DFT results

Task: estimate the GGA-PBEsol result for CaGeSi (R3m).
Answer: V/N 22.7 Å3/atom

Q: What does r²SCAN give for monoclinic Ti5CN4 (C2/m) ([001], [010] shear strain component = +1.5%)?
A: The D(E) averaged from about 0.2 eV below to about 0.2 eV above E_F is 0.348 states/eV per atom, the strain energy is 1.464 meV/atom and the shearing stress is 3.240 GPa.

Task: estimate the GGA-PBE result for a sheet of Bi2Se3.
Answer: ionization potential (IP) 5.66 eV

Task: estimate the MACE-MPA-0 (machine-learned potential) result for CrMnAs2 (Pmc21) (remark: without LO-TO splitting).
Answer: maximum zone-center phonon frequency (no LO-TO splitting) 246 cm⁻¹

Q: What does GGA-PBEsol give for InAlPAs (P3m1)?
A: The V/N is 24.1 Å3/atom.

Q: What does PET-OMAD-S (machine-learned potential) give for hexagonal BaHgAs (P6_3/mmc)?
A: The elastic tensor component C11 is 47.16 GPa, the elastic tensor component C12 is 48.46 GPa, the elastic tensor component C13 is 26.39 GPa, the elastic tensor component C33 is 43.29 GPa and the elastic tensor component C44 is 20.44 GPa.

Q: What does EAM (force field) give for NiMo3 (P2/m)?
A: The lowest zone-center optical phonon frequency (negative if imaginary) is 123.4 cm⁻¹.

Q: What does HSE06@PBE give for CdSnGe2O7 (C2) (-2% uniaxial strain along [100])?
A: The theoretical band-gap energy is 3.62 eV.

Task: estimate the GGA-PBE result for hexagonal ErCo6Sn4Ge2 (P6/mmm).
Answer: V/N 15.4 Å3/atom

Task: estimate the r²SCAN result for tetragonal Ca2TiSnO6 (P4/mmm) (3 GPa) (remark: doubtful).
Answer: hole effective mass m_h* harmonically averaged over directions 1.135 m₀

Q: What does PET-OMat-S (machine-learned potential) give for orthorhombic Hf2WMoO8 (Cmmm)?
A: The lowest zone-center optical phonon frequency (negative if imaginary) is 76.40 cm⁻¹.

Task: estimate the r²SCAN result for β-WB (Cmcm).
Answer: mass density 15.58 g/cm³, mean NN distance 2.094 Å, a-axis length 3.164 Å, b lattice parameter 8.465 Å, lattice parameter c 3.099 Å and average distance from the W site to its 7 nearest neighbors 2.356 Å
As measured, it has a density of 16 g/cm³ (β) and a = 3.19 Å (oC8, on the paper's own axes).